Computed values

clean ruthenium (0001) surface, reaction Hf(NMe2)4 → C8H23HfN4* + H* (by C-H scission; Hf(NMe2)4 = tetrakis(dimethylamido)hafnium) at a full inhibitor layer of iodoethane (bound by EtI → C2H4* + I* + ½ H2; 2.5 per nm²), less one molecule per cell,, 1.57 nm² cell; optB88-vdW//r2SCAN+rVV10 (remark: not checked against measurements; no path to this product was searched; the inhibitors move aside, over an unknown barrier); adsorbed-product state energy with respect to the isolated reactants -1.04 eV
low quartz (SiO2), aluminum-nitrogen pair (Al_Si–N_O), charge 0, spin 1, about C1 symmetry, nucleus: O with 1 Si at 1.59 Å and 1 Al at 1.70 Å, 2.71 Å from the atom with the most spin; DD-PBE0 on HSE06 geometries; Fermi contact hyperfine coupling a_iso of ¹⁷O -7.34 MHz; ¹⁷O anisotropic hfi parameter (A∥ − a)/2 -3.37 MHz; ¹⁷O nuclear quadrupole coupling e²Qq/h -3.61 MHz; Voronoi atomic spin population ρ 0.036 electrons